{"compound": "clean Ge(001)-2×1", "system": "reaction H2S(g) → SH* + H* (dissociative adsorption) at neighbouring atoms of two dimers in one row (bare Ge and bare Ge), 2.56 nm² cell", "method": "r2SCAN+rVV10", "zero-point vibrational energy (ZPVE) correction to the barrier height, measured from the adsorbed state [eV]": -0.10, "ZPE correction to the transition state energy, referenced to the separated reactants [eV]": -0.02, "zero-point vibrational contribution to ΔE_ads in the pre-reaction state [eV]": 0.08, "zero-point correction to ΔE_rxn, from the separated reactants to the product [eV]": 0.04}
{"compound": "α-cristobalite SiO2(101) with 4.9 single silanols per nm²", "system": "reaction O-H* + Ti(C5Me5)(OMe)3 → O-Ti(OMe)3* + C5Me5H (first ligand exchange), 1.63 nm² cell", "method": "r2SCAN+rVV10", "ΔZPE (adsorbed reactants → transition state) [eV]": -0.13, "ZPE correction to the TS energy (relative to separated reactants) [eV]": -0.12, "ΔZPE_ads (pre-reaction state) [eV]": 0.01, "zero-point contribution to the reaction energy, with reactants and products each at infinite separation [eV]": 0.02}